Within DFT-r2SCAN, CoCuTi2 in P3m1 is found to have a ΔH_f of -0.22 eV atom⁻¹.
Within DFT-PBEsol, fergusonite LuNbO4 in C2/c is found to have a ΔH_f of -3.20 eV atom⁻¹.
BeCuF6Tl2 in C2/c was studied in DFT-r2SCAN, where its ΔH_f equals -2.39 eV atom⁻¹.
Within DFT-r2SCAN, FSbSr2 in Pmmn is found to have a ΔH_f of -2.32 eV atom⁻¹.
Rb2HgMnCl6 in Fm-3m was studied in DFT-r2SCAN, where its ΔH_f equals -1.65 eV atom⁻¹.
Within r2SCAN+U, F6Mn2V in P42/m is found to have a ΔH_f of -2.89 eV atom⁻¹.
Within DFT-HSE06, Ba4O12TiZr3 in Amm2 is found to have a ΔH_f of -3.37 eV atom⁻¹.
O3PbSi in R-3 was studied in r2SCAN+rVV10, where its ΔH_f equals -2.32 eV atom⁻¹. Measurements on O3PbSi (alamosite, P2/c) find a formation enthalpy of -273.83 kcal/mol.
Within r2SCAN+rVV10, AgBI4 in I222 is found to have a ΔH_f of -0.09 eV atom⁻¹.
Within r2SCAN+D3, I in C2/m (no spin) is found to have a ΔH_f of 0.00 eV atom⁻¹.
Within DFT-r2SCAN, Pt3Si2Y2 in Pbam is found to have a ΔH_f of -1.30 eV atom⁻¹.
BiBr6Cs2Ga in C2/m was studied in rev-vdW-DF2, where its ΔH_f equals -1.21 eV atom⁻¹.
Br6PdTl2 in Fm-3m was studied in r2SCAN+rVV10, where its ΔH_f equals -0.66 eV atom⁻¹.
Within DFT-r2SCAN, LiNdS2 in Cm is found to have a ΔH_f of -1.98 eV atom⁻¹.
Within DFT-HSE06, NaPS2 in R-3m is found to have a ΔH_f of -0.36 eV atom⁻¹.
Cl12FeLiMo3 in P312 was studied in r2SCAN+U+rVV10, where its ΔH_f equals -1.35 eV atom⁻¹.
Within DFT-r2SCAN, OsSiTi in P-62m is found to have a ΔH_f of -0.77 eV atom⁻¹.
Within DFT-r2SCAN, B2Fe2TiW in P-62m is found to have a ΔH_f of -0.47 eV atom⁻¹.
ClLi7N2 in Cmcm was studied in DFT-r2SCAN, where its ΔH_f equals -0.76 eV atom⁻¹.
CaPdBi in Pnma was studied in r2SCAN+rVV10, where its ΔH_f equals -0.82 eV atom⁻¹.
Within r2SCAN+rVV10, BaMnSiTe4 in I-4 is found to have a ΔH_f of -0.81 eV atom⁻¹.
Within DFT-r2SCAN, CoNaO2 in Pna21 is found to have a ΔH_f of -1.43 eV atom⁻¹.
AcVO4 in I41/amd was studied in r2SCAN+U, where its ΔH_f equals -3.22 eV atom⁻¹.
orthorhombic CoLa2O4 was studied in DFT-r2SCAN, where its ΔH_f equals -2.94 eV atom⁻¹.